First-principles data

crystal & symmetry & case & method & result \\
\hline
hexagonal Al1 B2 N3 & P6_3/mcm & - & LDA & lowest optical phonon at the zone centre (negative if imaginary) -25.32 cm⁻¹ \\
SnSi3 & P3m1 & at 1.5 GPa & r2SCAN+rVV10 & density of states within about 0.4 eV of the Fermi level 0.140 states/eV per atom \\